β-Al0.5Ga1.5O3/β-Al1.25Ga0.75O3 on β-Al0.75Ga1.25O3(−201) / a dielectric-dependent hybrid + spin-orbit coupling (remark: this method failed a lab check: barrier for holes) / hole barrier from the first layer into the second: 0.239 eV
Pd(111) on LiGaO2(010) (β-NaFeO2 structure) / r²SCAN+rVV10 / spacing: 2.07 Å